PdIn$_2$ [No. 140] by MACE-MPA-0 (machine-learned potential) -> atomic volume 21 Å³ per atom